{"compound": "monoclinic CoLi4Ni3O16P4", "space_group": "Pm", "method": "PET-OMat corrected by r2SCAN+U, by classical dynamics", "average coefficient of linear thermal expansion between 300 K and 1200 K from MD simulations using a DFT-corrected machine-learning potential [×10⁻⁶ K⁻¹]": 17.7}